We ran DD-RSH-CAM on InGa2AlAs4 (Pmm2) (on the lattice of InGa2AlP4) and found that its calculated band gap is 1.88 eV. We ran DFT-LDA on cubic TiPtSi (F-43m, No. 216) (at 6 GPa) and found that its calculated band gap is 0.90 eV. When VNbWC3 (I4mm) is calculated with r2SCAN+rVV10, the calculated band gap is 0.00 eV. We ran DD-r2SCANH on triclinic ordered AuTlI1.5Br2.5 (P1, No. 1) (+3% biaxial strain in the (001) plane, other dimensions held) and found that its calculated band gap is 1.64 eV.